Simulation summary

1. hexagonal lanthanum(III) oxide (P$\bar{3}$m1, trigonal), fluorine–vacancy complex (FO–VO), charge -1, spin 1, on the O site with 6 La at a mean 2.73 Å and the O site with 4 La at a mean 2.39 Å, about Cs symmetry, nucleus: La with 5 O at 2.31 to 2.84 Å and 1 F at 2.95 Å, 3.81 Å from the atom with the most spin, mean of 2 alike: DD-PBE0 on HSE06 geometries Voronoi spin population of the atom 0.163 electrons
2. product complex for the gas-phase ligand-exchange reaction ScBr$_3$ + TiCl$_4$ → ScBr$_2$Cl + TiBrCl$_3$, singlet state: ωB97X-D3(BJ) Sc-Br internuclear distance for the bond broken in going from reactants to products 4.21 Å, Mayer bond order (MBO) of the Sc–Br bond cleaved during the reaction 0.00, Ti-Cl internuclear distance for the bond broken in going from reactants to products 2.50 Å, Mayer bond order (MBO) of the Ti–Cl bond cleaved during the reaction 0.57, Sc-Cl internuclear distance for the bond formed in going from reactants to products 2.40 Å, bond order (Mayer) of the Sc–Cl bond formed on going from reactants to products 0.64
3. Ir (Fm-3m), step along [001] on the (110) surface, unreconstructed, one layer high, from the vicinal (320) surface with terraces 6.8 Å wide: DFT-PBEsol (remark: rough, as it depends on the slab's thickness; such dipoles came out smaller than the few measured ones) step-edge dipole p$_{step}$ per unit cell along the step (positive if the work function drops) 0.008 D
4. monoclinic HfO2 (P21/c), N on O's site next to interstitial Li, charge -1, spin 1/2, on the O site with 4 Hf at a mean 2.20 Å, about C1 symmetry, nucleus: Li with 3 O at 1.81 to 2.03 Å, 1 N at 2.04 Å and 6 Hf at 2.51 to 2.81 Å, part of the defect, 2.8 Å from the atom with the most spin: hybrid DFT (HSE06) (remark: this charge is never the stable one) smallest-magnitude principal value of the ⁷Li hyperfine tensor 39.9 MHz, intermediate-magnitude principal component of the ⁷Li HFC tensor 40.5 MHz, ⁷Li A-tensor eigenvalue with the largest absolute value 50.3 MHz
5. OH-terminated α-cristobalite SiO$_2$(101) with 4.9 single Si-OH groups per nm², band of the wag of CH2 bonded to two C (mixed with the C-C stretch of CH bonded to two C and Ru; bend of CH bonded to two C and Ru; one mode per cell) at the reacting site before the step O-Ru(EtCp)* + N2H4 → O-Ru(NHNH2)* + EtCpH (earlier: Ru(EtCp)(dmpd) binds at O-H and loses dmpd as Hdmpd; dmpd = 2,4-dimethylpentadienyl), 1.6 nm² per periodic cell: r²SCAN+rVV10 relative weight of the specified vibration in the band 27 %
6. an extra Li atom in amorphous Ni50Zr50, relaxed from the largest voids, mean over sites: DFT (r2SCAN) (remark: a learned potential made the glass) Bader charge of Li at rest 0.82 e, Bader atomic volume of Li in the relaxed resting position 3.1 Å^3, μ(Li) at the equilibrium site 0 μB, shortest interatomic distance from Li after relaxation 2.39 Å
7. clean AlAs(001)-c(4×4)β surface, reaction InCl(g) → InCl* (adsorption of a growth species), A$_{cell}$ = 1.28 nm²: rev-vdW-DF2//r²SCAN+rVV10 (remark: not checked against measurements; a bond of the slab itself opens) ΔE$_{ad}$, negative if the adsorbate is bound -0.64 eV
8. cubic diamond (carbon), substitutional oxygen impurity (OC), N↑ − N↓ equivalent to 1 μB at q = +1 and 0 μB at q = 0: HISS (remark: the spin is unsure; may be a broken-symmetry spin state) generalised configuration coordinate offset ΔQ between the +1 and 0 charge states 1.64 amu^½ Å, maximum ionic displacement between the +1 and 0 charge states 0.30 Å
9. reaction Al(CH3)2(Cp)* → Al(CH3)2* + (Cp)* on Al/Cu-terminated θ-CuAl2(101): harmonic transition-state theory on r²SCAN+rVV10//rev-vdW-DF2 (remark: the same calculation in rev-vdW-DF2 missed its lab check on barriers) base-10 logarithm of the forward reaction rate constant in s⁻¹ at 200 °C 9.6, base-10 logarithm of the forward reaction rate constant in s⁻¹ at 300 °C 10.3, base-10 logarithm of the forward reaction rate constant in s⁻¹ at 400 °C 10.7, log10 k$_b$ (s⁻¹ per site, unit coverages) at 300 °C 7.9, log10 γ at 300 °C, γ = reaction probability per gas-surface collision 0.0
10. reaction Rh(hfac)(CO)2* → Rh(CO)2* + hfac* on Rh(111) precovered with 23.5 B per nm², 1.57 nm² cell, hfac: hexafluoroacetylacetonate: r²SCAN+rVV10//rev-vdW-DF2 (remark: the same calculation in rev-vdW-DF2 missed its lab check on clean surfaces' barriers; the surface itself rearranges; the layer has a lower arrangement that the search missed; the saddle has no imaginary mode on a rigid slab; the search may have missed a lower arrangement of the layer; DFT didn't follow the whole path; an earlier saddle may be higher; the slab's lower magnetic state isn't used) activation energy from the adsorbed reactant 0.48 eV
11. interstitial Co in amorphous GeO$_2$, charge +1, Fermi level at the gap centre, ⟨lowest-energy site⟩ averaged over the simulation cells: HSE06 on r²SCAN geometries (remark: not checked against measurements; a learned potential made the glass) incorporation energy relative to an isolated Co atom -3.54 eV
12. aluminum trifluoride, F knock-on, 176-atom α-AlF$_3$ supercell at 0 K, knock-on atom bonded to 2 Al, direction [0.7 0.3 -1 0.95], angle to nearest bond 28°, miss distance 0.8 Å at the F atom 5.0 Å ahead, single MD run after a 42.8 eV kick: PBEsol on r²SCAN geometries (remark: not checked against measurements) stored defect energy after relaxation 5.35 eV
13. gas-phase ligand-exchange reaction TaH$_2$Br$_3$ + AlH$_3$ → TaH$_3$Br$_2$ + AlH$_2$Br: CCSD(T)//ωB97X-D3(BJ) (remark: not checked against measurements) enthalpy change of the reaction at 298 K -9.5 kJ/mol
14. H$_3$O⁺-mediated In–P bond hydrolysis in InCl$_2$(H$_2$O)–PH$_2$ (InP cluster model) in aqueous solution, 3 additional explicit water molecules, 1 M etchant, hydrolysis: r²SCAN-D4/SMD//B3LYP-D4 (remark: this method missed its lab check; the metal has fewer neighbors than in many solids, so may react far more easily than its film; the metal may hold too few waters; ωB97M-V's barriers on metals are below measured ones) ΔG‡ at 25 °C (maximum rise in G from the reactants or any prior minimum) 51.9 kJ/mol, log10(k$_{Eyring}$/s⁻¹) per bond at 25 °C with 1 mol/L etchant 3.7
15. near-interface carbon interstitial in SiO$_2$/4H-SiC(11$\bar{2}$0), host: amorphous SiO$_2$, depth from interface 2: 2.5 Å, coordination at charge +2: 2 O + 1 Si, at charge -2: 2 O + 1 Si: TASK (remark: one site in one model; shallow levels aren't counted; includes a wider rearrangement of the stack; its rebonding leaves an atom further out short of a bond; the defect moves or rebonds away from this site) q(E$_F$ = E$_{VBM}$), 4H-SiC 1 e, q(E$_F$ = E$_C$), 4H-SiC -1 e
16. aqueous [SrBr(H2O)6]⁺, pentagonal bipyramidal, singlet: ωB97M-V/SMD//B3LYP-D4 with no outer waters bond order between strontium and bromine from Wiberg analysis 0.14, Wiberg index of the strontium–water bond 0.05
17. Mg substituted at the Ru position in non-crystalline Ru$_{46}$W$_{28}$N$_{26}$, mean across local environments, one per site: RPBE on r²SCAN geometries (remark: not checked against measurements; a learned potential made the glass; the glass settled further at some sites; only 2 sites gave a value) E$_{sub}$ with μ_Mg and μ_Ru set to the bulk elements -0.16 eV
18. amorphous In-Ga-Zn-O (In:Ga:Zn = 5:1:6), Zn atom (bonded to 4 O; 3.15 Å from the defect) at an O vacancy with one H 3.2 Å away (charge -1; as H on metal; the missing O was bonded to 1 In, 1 Ga and 1 Zn; the metals nearest to the vacant site are In at 1.7 Å, In at 2.0 Å, In at 2.3 Å, Zn at 2.3 Å and Zn at 3.7 Å): DFT (r2SCAN) (remark: such values missed their lab check; a learned potential made the glass; the structure isn't a minimum in HSE06; metals trap two of the electrons, and in HSE06 such forms are almost never as stable as charge +1) ⁶⁷Zn NQCC (C_Q) 41.9 MHz, quadrupolar asymmetry parameter η$_Q$ 0.53
19. rutile SnO2 (P42/mnm), Re on Sn's site, net spin 2 μB at charge +1 and 3 μB at charge 0: DFT (r2SCAN) (remark: one charge would lose its carrier to a band; such energies were too low in their lab check) Franck-Condon photoionization energy for electron release from charge 0 0.72 eV, vertical emission energy for radiative capture of a hole by the defect in charge state 0 1.06 eV
20. the reaction Co(iPr-amd)2* → Co(CH3CH(CH3)NC(CH2)NCH(CH3)CH3)(iPr-amd)* + H* on Si-terminated CoSi2(111) precovered with 16.1 Si per nm², 1.49 nm² cell, iPr-amd: N,N'-diisopropylacetamidinate: RPBE//rev-vdW-DF2 (remark: the clean surface was searched harder than the layer; may be bound too weakly, as this method favours another spin; it binds differently on the clean surface) transition-state energy relative to that on the clean surface, both referenced to the gas phase -0.11 eV
21. amorphous In-Ga mixed oxide with a molar In-to-Ga ratio of 2:1, In atom (bonded to 5 O and 1 H; to 6 O without the defect; 2.14 Å from the defect) at an O vacancy holding one H (charge +1; as H on metal; the missing O was bonded to 4 In; nearest metals In at 2.0 Å, In at 2.3 Å, In at 2.4 Å, In at 2.5 Å and In at 3.3 Å): LAK on r²SCAN geometries (remark: such values missed their lab check, which had only other elements; a learned potential made the glass; includes a lasting rearrangement of the glass) C_Q(¹¹⁵In) -165 MHz
22. AlN(0001), with NH2 on three in four of the top Al atoms and NH3 on the rest, after adsorbing 4.0 HCl per nm², removal of one surface atom as NH3(g), 1.00 nm² cell: RPBE//r²SCAN+rVV10 (remark: not checked against measurements; an upper bound; the polar slab has an unscreened field) removal energy at the easiest site found, with any ligands taken from the surface 0.12 eV
23. reaction Hf(CH3O)(MeCp)2(CH3)(NH3)* → Hf(CH3O)(MeCp)2(CH3)(NH2)* + H* on Hf/N-terminated HfN(100): rev-vdW-DF2 (remark: the barrier may be too low, as DFT didn't follow the whole path; the barrier may be far too high, as the path may not begin at the reactant's lowest pose) TS N···H distance (bond cleavage) 1.46 Å, abs(ν$_{imag}$) at the TS, rigid slab 819 1/cm, Bader charge on the adsorbate in the transition state (net) -0.72 e, zero-point vibrational energy correction to the forward reaction barrier -0.02 eV
24. Si(111), with one H on each top Si atom, after 5.2 exchanges per nm² of H for F, one impact of a neutral 25 eV Ar atom, incident along the normal, on a line that passes 1.28 Å from F 1.6 Å above the top and 1.25 Å from Si 0.1 Å below the top, slab at 0 K: r²SCAN molecular dynamics (remark: one trajectory, not a mean) final kinetic energy E$_k$ of the atoms left behind after a 532 fs simulation 3.12 eV, final potential energy gain after 532 fs 12.67 eV, energy dissipated by the damping representing the surrounding solid by the end of the 532 fs run 9.32 eV